First-principles data

hexagonal zirconium monoxide in P-62m, no. 189
functional: optB88-vdW
DOS near E<sub>F</sub> (about ±0.4 eV): 0.102 states/eV per atom

TiPdGe (titanium palladium germanide) in P-62m, no. 189, silver on the germanium site (AgGe) (next to 6 Pd and 3 Ti), sublattice concentration 1/9
functional: HSE06
remark: doubtful: the average over energy may be far from the value at the Fermi level itself, and can even change the other way
DOS near E<sub>F</sub> (about ±0.4 eV): 0.443 states/eV per atom

Sr2Au5Al5 in Pmmm
functional: PBEsol
DOS near E<sub>F</sub> (about ±0.4 eV): 0.379 states/eV per atom

Ti<sub>6</sub>MoFe intermetallic in I4/mmm, no. 139, niobium on the molybdenum site (NbMo), sublattice concentration 1/4
functional: r2SCAN
DOS near E<sub>F</sub> (about ±0.4 eV): 1.356 states/eV per atom

paramontroseite VO2 in Pnma, Mn substituting for V, 25% Mn
functional: LDA
DOS near E<sub>F</sub> (about ±0.4 eV): 0.642 states/eV per atom
spin polarization P close to the Fermi level: 17.95 %
total spin magnetic moment of the cell: 5.189 μB
largest atomic spin magnetic moment: 2.279 μB

VPt<sub>14</sub>Ni intermetallic in P4/mmm, no. 123, neutral missing platinum atom (Va<sub>Pt</sub>) (site 2 of 5), simulation box of 32 atoms
functional: PBEsol
DOS near E<sub>F</sub> (about ±0.4 eV): 1.320 states/eV per atom
spin polarization P close to the Fermi level: -2.23 %
largest atomic spin magnetic moment: 0.508 μB

Al<sub>2</sub>GaN<sub>2</sub>As in P1, no. 1, neutral missing nitrogen atom (VN) (next to 3 Al and 1 Ga), simulation box of 24 atoms
functional: r2SCAN
DOS near E<sub>F</sub> (about ±0.4 eV): 0.125 states/eV per atom

FeRh<sub>2</sub>Pt intermetallic in P4/mmm, no. 123
functional: r2SCAN+rVV10
DOS near E<sub>F</sub> (about ±0.4 eV): 0.709 states/eV per atom
spin polarization P close to the Fermi level: 8.69 %
largest atomic spin magnetic moment: 3.438 μB

Zr2Mn3Ge4 in Fmmm
functional: r2SCAN-L
DOS near E<sub>F</sub> (about ±0.4 eV): 0.426 states/eV per atom
spin polarization P close to the Fermi level: 11.54 %
largest atomic spin magnetic moment: 2.392 μB

RuIr<sub>6</sub>Ni intermetallic in P4/mmm, no. 123
functional: HSE06
DOS near E<sub>F</sub> (about ±0.4 eV): 0.748 states/eV per atom

TiNbGaC (titanium niobium gallium carbide) in P-6m2, no. 187, neutral carbon self-interstitial (C<sub>i</sub>), simulation box of 32 atoms
functional: PBEsol
DOS near E<sub>F</sub> (about ±0.4 eV): 0.339 states/eV per atom

BaCu<sub>2</sub>Ga<sub>5</sub> intermetallic in Immm, no. 71, nickel on the copper site (NiCu), sublattice concentration 1/8
functional: HSE06
DOS near E<sub>F</sub> (about ±0.4 eV): 0.280 states/eV per atom

Al<sub>2</sub>Ga<sub>3</sub>N<sub>3</sub>SbAs in Cm, no. 8
functional: PBEsol
remark: doubtful
DOS near E<sub>F</sub> (about ±0.4 eV): 0.153 states/eV per atom

MgTiFe<sub>4</sub> intermetallic in F-43m, no. 216
functional: r2SCAN+rVV10
remark: doubtful
DOS near E<sub>F</sub> (about ±0.4 eV): 0.793 states/eV per atom
spin polarization P close to the Fermi level: -48.30 %
largest atomic spin magnetic moment: 2.521 μB

W<sub>3</sub>TaS<sub>4</sub>Se<sub>4</sub> in Pmm2, no. 25
functional: MS1
DOS near E<sub>F</sub> (about ±0.4 eV): 0.280 states/eV per atom

BaAl<sub>2</sub>Ge<sub>2</sub> (barium aluminum germanide) in I4/mmm, no. 139, tin on the germanium site (SnGe), sublattice concentration 1/10
functional: optB88-vdW
DOS near E<sub>F</sub> (about ±0.4 eV): 0.247 states/eV per atom

TiIr<sub>4</sub>Zn<sub>2</sub>Ga intermetallic in P4/mmm, no. 123, molybdenum on the titanium site (MoTi), sublattice concentration 1/4
functional: PBEsol
DOS near E<sub>F</sub> (about ±0.4 eV): 0.274 states/eV per atom

Ta2Mo2S3Se5 in P3m1
functional: TM
DOS near E<sub>F</sub> (about ±0.4 eV): 0.369 states/eV per atom

ZrV<sub>4</sub>W intermetallic in F-43m, no. 216
functional: optB86b-vdW
DOS near E<sub>F</sub> (about ±0.4 eV): 1.307 states/eV per atom

Nb<sub>2</sub>IrSi<sub>2</sub> (niobium iridium silicide) in C2/m, no. 12
functional: SCAN+rVV10
DOS near E<sub>F</sub> (about ±0.4 eV): 0.445 states/eV per atom

SrMg<sub>4</sub>Zn intermetallic in Pmma, no. 51, neutral missing strontium atom (VSr), simulation box of 48 atoms
functional: BEEF-vdW
DOS near E<sub>F</sub> (about ±0.4 eV): 0.499 states/eV per atom

Hg4Ag2Pd3 in Fmm2
functional: OFR2
DOS near E<sub>F</sub> (about ±0.4 eV): 0.340 states/eV per atom

Cr<sub>3</sub>Ge (chromium germanide) in Pm-3n, no. 223, gallium on the chromium site (GaCr), sublattice concentration 1/24
functional: LDA
DOS near E<sub>F</sub> (about ±0.4 eV): 0.806 states/eV per atom

Ga4Al2N3As2P in R3
functional: HSE06
DOS near E<sub>F</sub> (about ±0.4 eV): 0.058 states/eV per atom